Calculated properties

- RbPdHCl6 (P-1): r²SCAN+rVV10 shifted to the HSE06 gap n(589 nm) at 17° from the b axis 2.34, refractive index at 589 nm in a direction 19° from the a axis 2.47, n (λ = 589 nm, E at 7° to c) 2.71
- LiAcPH (P4/nmm): r²SCAN m* of holes parallel to the (001) plane 2.4 mₑ, m*h,∥c 0.44 mₑ
- Y3GaN (Cmcm): r²SCAN stiffness coefficient c11 168 GPa, stiffness coefficient c12 52.1 GPa, stiffness coefficient c13 45.4 GPa, stiffness coefficient c22 140 GPa, stiffness coefficient c23 52.1 GPa, stiffness coefficient c33 172 GPa
- AgAu6Sn2 (C2/m), recoil-free γ-ray resonance absorption by tin-119: r²SCAN isomer shift at Sn nuclei (CaSnO3 or SnO2 standard) 2.50 mm/s, Sn Mössbauer ΔEQ -1.03 mm/s, Vzz at the Sn nucleus 12.1 ×10²¹ V/m², quadrupole asymmetry parameter for tin 0.37
- SrAu2SiSe4 (I222): r²SCAN+rVV10 E_hull 49 meV/atom, cohesive energy Ec 3.92 eV atom⁻¹, crystal density 6.62 g/cm³, spin-orbit-corrected formation energy per atom -0.761 eV atom⁻¹
- NaTl2YF6 (C2/m): r²SCAN F 2p electron count per atom (filled states) 5.6, occupied F 2p band center relative to the valence band maximum -2.03 eV
- Y2NiRuGa4 (Amm2): r²SCAN unscreened Drude plasma energy 3.59 eV, smallest principal value of unscreened ħω_p 2.57 eV, lowest plasmon frequency 14.51 eV, percentage of solar radiation absorbed by an opaque slab 43 %, VLT (10 nm film) 27 %, spectral width of the hyperbolic regime 0.00 eV
- MgPd2Zn (P4/mmm): r²SCAN real part of the dielectric constant at a wavelength of 633 nm -8.0, imaginary part of the dielectric function at 633 nm 11
- Sc3InSe (P21/m): r²SCAN Sc 3d electron count per atom (filled states) 1.9, barycentre of the filled part of the Sc 3d band referenced to the Fermi energy -1.64 eV, In 5s electron count per atom (filled states) 1.2, barycentre of the filled part of the In 5s band referenced to the Fermi energy -5.79 eV, In 5p electron count per atom (filled states) 2.6, barycentre of the filled part of the In 5p band referenced to the Fermi energy -2.07 eV
- Y8RhGa3 (P63mc): r²SCAN Y 4d electron count per atom (filled states) 2.0, barycentre of the filled part of the Y 4d band referenced to the Fermi energy -1.67 eV, Rh 4d electron count per atom (filled states) 8.3, barycentre of the filled part of the Rh 4d band referenced to the Fermi energy -2.81 eV, Ga 4s electron count per atom (filled states) 1.2, barycentre of the filled part of the Ga 4s band referenced to the Fermi energy -6.38 eV
- Zr2CuZn (P4/mmm): r²SCAN reflectivity at 450 nm 47 %, reflectivity at 550 nm 54 %, reflectivity at 633 nm 57 %, reflectivity at 650 nm 57 %
- CsCdHfF7 (Cmcm): HSE computed minimum direct energy gap 7.44 eV, bandgap calculated with spin–orbit coupling (SOC) 7.38 eV, computed smallest direct gap including spin–orbit coupling (SOC) 7.44 eV
- BaCrF4 (I4/mcm): r²SCAN+U mean Bader effective charge QB of Ba 1.74 e, mean Bader effective charge QB of Cr 1.55 e, mean Bader effective charge QB of F -0.82 e
- CaZrV2O8 (I-4m2): r²SCAN rigidity modulus 56.6 GPa, Young's modulus (Y) 151 GPa, Poisson's ratio σ 0.33, crystal density 3.97 g/cm³, hydrostatic bulk modulus 144 GPa, AU 2.0
- SrCa3Pt2 (Pmc21): r²SCAN imaginary dielectric function ε2 (interband only) at 0.5 eV 35, imaginary dielectric function ε2 (interband only) at 0.75 eV 33, imaginary dielectric function ε2 (interband only) at 1 eV 31, imaginary dielectric function ε2 (interband only) at 1.25 eV 33, imaginary dielectric function ε2 (interband only) at 1.5 eV 27, imaginary dielectric function ε2 (interband only) at 2 eV 11
- BaSrAl (I4mm): r²SCAN unscreened Drude plasma energy 3.10 eV, smallest principal value of unscreened ħω_p 2.40 eV, lowest plasmon frequency 8.68 eV, −Re(ε)/Im(ε) at a wavelength of 633 nm 0.59, percentage of solar radiation absorbed by an opaque slab 43 %, VLT (10 nm film) 47 %